rev-vdW-DF2//r2SCAN+rVV10 gives the reaction H(g) → H(surface) on initially bare GaN(10-10), after adsorbing 6.1 H per nm² (0.99 nm² cell) (remark: not checked against measurements) an avg. reaction energy, zero to current coverage of -3.31 eV.

GGA-PBEsol gives the band of the Si-O stretch of OH bonded to Si (mixed with the motion of the slab's own bonds; bend of OH bonded to Si; the higher in wavenumber of 2 such; 2 modes per cell) at the reacting site after the step O-H* + SiMe2(NMe2)2 → O-SiMe2(NMe2)* + HNMe2 on α-cristobalite SiO2(101) with 4.9 single silanols per nm² (1.6 nm² cell) (remark: not checked against measurements; the product may have lower forms) an absolute IR intensity A per cell (E-field perpendicular to the surface) of 42 km/mol.